| Formula | Case | Functional | Remark | Result |
|---|---|---|---|---|
| wurtzite gallium mononitride | gallium vacancy defect (Vac_Ga), charge -3, atom: Ga with 4 N at 1.85 to 1.99 Å, 3.1 Å from the defect | r2SCAN meta-GGA | - | Ga Bader charge q (ground state) 1.61 e; Δq_Bader(Ga) relative to the pristine bulk 0.00 e |
| ZB gallium monoarsenide | pair made of an arsenic vacancy defect and the hydrogen interstitial (Vac_As–Hᵢ), charge +2, atom: Ga with 3 As at 2.39 to 2.40 Å, 2.9 Å from the defect | r2SCAN meta-GGA | - | Ga Bader charge q (ground state) 0.64 e; Δq_Bader(Ga) relative to the pristine bulk -0.03 e |
| bare non-crystalline InGaZnO₄ | surface Ga atom (bonded to 3 O, and to C of the adsorbate; 2.4 Å below the adsorbate-free surface's top heavy atom) beside reacted GaEt3 (split into C4H10Ga (on O) and C2H5 (on Ga)), adsorption density 0.86 nm⁻² | r2SCAN on r2SCAN+rVV10 geometries | one small patch, and a learned potential made the glass; other products may be lower | ground-state q_Bader(Ga) 1.65 e; Bader charge on Ga in the core-hole state, including the charge of the hole 1.99 e |
| beta-gallia | indium-on-gallium substitution (In_Ga), Ga site (6 × O, 1.94–2.07 Å), q = 0 | r2SCAN meta-GGA | - | Bader atomic charge at a single Ga site (distance to defect centre: 3.4 Å) 1.91 e; Bader atomic charge at a single O site (distance to defect centre: 3.5 Å) -1.30 e; Bader atomic charge at a single O site (distance to defect centre: 3.6 Å) -1.30 e; Bader atomic charge at a single Ga site (distance to defect centre: 4.6 Å) 2.00 e |